First-principles data

| Formula | System | Method | Harmonic frequency of the highest-energy normal mode [cm⁻¹] |
|---|---|---|---|
| [Ru(C3H3O4)(H2O)4]+ in water | octahedral, singlet, ligand bound by 2 carboxyl O, protonated at carboxyl O; ligand, in any protonation state: malonate | B3LYP-D4/C-PCM with no outer waters | 3804 |
| aqueous [Sn(C2H3N3)2(H2O)3]²⁺ | roughly square pyramidal, singlet, ligand bound by 2 ring N, protonated at ring N ×2; ligand, in any protonation state: 1,2,4-triazole | B3LYP-D4/C-PCM with no outer waters | 3838 |
| [SbBr(OH)2(H2O)] (solvent: water) | singlet, see-saw structure | B3LYP-D4/C-PCM with no outer waters | 3808 |
| [V(C2H4O2)(OH)(H2O)4]²⁺ dissolved in water | octahedral, triplet, ligand bound by 1 carboxyl O, protonated at carboxyl O; ligand, in any protonation state: acetate | B3LYP-D4/C-PCM with no outer waters | 3820 |
| [Mo(C2O4)(H2O)4]+ in water | octahedral, quartet, ligand bound by 2 carboxyl O; ligand, in any protonation state: oxalate | B3LYP-D4/C-PCM with no outer waters | 3797 |
| [Te(C4H4O6)(OH)2] (solvent: water) | seesaw, singlet, ligand bound by 1 alcohol O and 1 carboxyl O, protonated at alcohol O and carboxyl O; ligand, in any protonation state: L-tartrate | B3LYP-D4/C-PCM with no outer waters | 3723 |
| [Pt(NH3)3(OH)]+ in water | square planar, spin multiplicity 1 | B3LYP-D4/C-PCM with no outer waters | 3800 |
| aqueous [Ga(C6H19N4)(OH)(H2O)2]³⁺ ion | octahedral, singlet, ligand bound by 3 amine N, protonated at amine N; ligand, in any protonation state: triethylenetetramine | B3LYP-D4/C-PCM with no outer waters | 3807 |
| [Pt(NO3)2(H2O)2] (solvent: water) | square planar, singlet, ligand bound by 2 O; ligand, in any protonation state: nitrate | B3LYP-D4/C-PCM with no outer waters | 3725 |
| SbOF3(OH)2²⁻ ion in water solution | octahedral, S = 0 | B3LYP-D4/C-PCM with no outer waters | 3776 |
| aqueous [Fe(C7H5O2)(H2O)5]²⁺ | octahedral, sextet, ligand bound by 1 carboxyl O; ligand, in any protonation state: benzoate | B3LYP-D4/C-PCM with no outer waters | 3799 |
| aqueous [Cu(C2H4NO2)3]⁻ | distorted square pyramidal, doublet, ligand bound by 3 amine N and 2 carboxyl O; ligand, in any protonation state: glycinate | B3LYP-D4/C-PCM with no outer waters | 3553 |